r2SCAN+rVV10 predicts that Ta2NbSe6H3 in Cm (remark: doubtful: it includes the strain energy of another functional's geometry) has a ΔE_mix vs. R3m TaSe2H and R3m NbSe2H of -0.634 meV per atom.